DFT results

a-SiO$_2$ (4.1 OH/nm²), band of the O-H stretch of hydrogen-bonded OH bonded to Si (the higher in wavenumber of 2 such; one mode per cell) at the reacting site before the step O-H* + Hf(NEtMe)4 → O-Hf(NEtMe)3* + HNEtMe, computational cell 1.5 nm² in area by rev-vdW-DF2 (remark: one small patch, and a learned potential made the glass) → mean internuclear distance r of the bonds taking part in the stretch 0.985 Å
β-Si$_3$N$_4$(0001) functionalized with NH$_2$ at 6.0/nm² and NH at 6.0/nm², band of the Mo-F stretch of F bonded to Mo (2 modes per cell) at the reacting site after the step N-MoF5* + N2H4 → N-MoF4(NHNH2)* + HF (earlier: MoF6 binds at N-H and loses F as HF; one surface proton had also moved), computational cell 1.5 nm² in area by DFT (PBEsol) (remark: the product may have lower forms) → mean internuclear distance r of the bonds taking part in the stretch 1.944 Å
hydroxylated monoclinic HfO$_2$(-111) slab carrying 2.3 bridging and 2.3 terminal OH groups per square nanometer, band of the S-C stretch of CH2 bonded to C and S (mixed with the rock of CH3 bonded to C; skeletal bend at Hf bonded to six O and S; one mode per cell) at the reacting site after the step OH* + EtSH → SEt* + H2O, computational cell 1.3 nm² in area by rev-vdW-DF2 (remark: the product may have lower forms) → mean internuclear distance r of the bonds taking part in the stretch 1.839 Å
Si(100)-(2×1), with one OH and one H on each dimer, and every OH on the same side of the row, band of the O-H stretch of OH bonded to Si (2 modes per cell) at the reacting site before the step O-H* + Hf(NEtMe)4 → O-Hf(NEtMe)3* + HNEtMe, 1.2 nm² cell by rev-vdW-DF2 → mean internuclear distance r of the bonds taking part in the stretch 0.974 Å
clean Co(0001) surface, band of the antisymmetric C-H stretch of CH3 bonded to C (2 modes per cell) at the reacting site after the step EtSH → SEt* + H* (EtSH dissociates at a bond to H), computational cell 0.8 nm² in area by r2SCAN+rVV10 (remark: the product may have lower forms) → mean internuclear distance r of the bonds taking part in the stretch 1.094 Å, Cartesian IFC between the bonded atoms in the bond direction 29.6 eV/Å²
clean Ru(0001) surface, band of the symmetric Ru-F stretch of F bonded to three Ru (one mode per cell) at the reacting site before the step F* + BF2* → BF3 (earlier: BF3 dissociates at its bond to F), computational cell 1.0 nm² in area by r2SCAN+rVV10 → mean internuclear distance r of the bonds taking part in the stretch 2.254 Å, Cartesian IFC between the bonded atoms in the bond direction 2.1 eV/Å²
hydroxylated (0001) surface of α-Al$_2$O$_3$ at a bridging OH coverage of 15.3 nm⁻², band of the O-H stretch of weakly hydrogen-bonded OH bonded to two Al (the lower in wavenumber of 2 such; one mode per cell) at the reacting site after the step O-H* + MoOCl4 → O-MoOCl3* + HCl, computational cell 1.4 nm² in area by r2SCAN+rVV10 (remark: the product may have lower forms) → mean internuclear distance r of the bonds taking part in the stretch 0.972 Å, Cartesian IFC between the bonded atoms in the bond direction 44.0 eV/Å², H-bond contact distance between H and Cl 2.29 Å
clean GaN(0001)-2×2 with Ga adatoms, band of the Ga-O stretch of OH bonded to Ga (one mode per cell) at the reacting site after the step H2O(g) → OH* + H* (at an adatom and the nearest rest atom (bare Ga and bare Ga)), computational cell 1.0 nm² in area by rev-vdW-DF2 (remark: the product may have lower forms) → mean internuclear distance r of the bonds taking part in the stretch 1.835 Å
AlN(10-10), with one NH2 on each top Al and one H on each top N, band of the Mo-O stretch of O bonded to Mo (mixed with the bend of NH bonded to Al and Mo; the higher in wavenumber of 2 such; one mode per cell) at the reacting site after the step N-H* + MoO2Cl2 → N-MoO2Cl* + HCl, 0.9 nm² cell by DFT (PBEsol) (remark: the product may have lower forms) → mean internuclear distance r of the bonds taking part in the stretch 1.698 Å
TiN(111), with a full layer of O in the places of the next N, band of the symmetric Ti-O stretch of O bonded to three Ti (mixed with the motion of the slab's own bonds; the 3rd highest in wavenumber of 3 such; 2 modes per cell), 0.9 nm² cell by DFT (PBEsol) (remark: an idealized termination) → mean internuclear distance r of the bonds taking part in the stretch 1.959 Å